First-principles data

Ir3Pt in Pm-3m by DFT-PBEsol (remark: doubtful: it includes the strain energy of another functional's geometry) => mixing energy relative to Pt and Ir in the Fm-3m structure 101.4 meV/atom